DFT results

compound & symmetry & system & functional & result \\
\hline
Rb₂CuCl₄ (rubidium tetrachlorocuprate) & Cmce & +2% (001) biaxial strain & DFT (PBEsol) & maximum first-shell Rb–neighbour separation r_max 3.572 Å; ε_⊥ (normal to the (001) plane) -0.891 % \\
NaRb3H4 & Pmmm & - & DFT (PBE) & maximum first-shell Rb–neighbour separation r_max 3.094 Å \\
RbAuSe & Cmcm & +1.5% (001) biaxial strain & DFT (PBEsol) & maximum first-shell Rb–neighbour separation r_max 4.086 Å; ε_⊥ (normal to the (001) plane) -1.236 % \\
Rb₆ClBr₅ & C2/m & -1% (100) biaxial strain & r2SCAN meta-GGA & maximum first-shell Rb–neighbour separation r_max 4.163 Å; ε_⊥ (normal to the (100) plane) 0.638 % \\